Simulation summary

crystal & space group & theory & volume [Å³ per atom] \\
\hline
Ga$_2$Al$_3$As$_5$ & Imm2, orthorhombic & DFT (r2SCAN) & 22.8 \\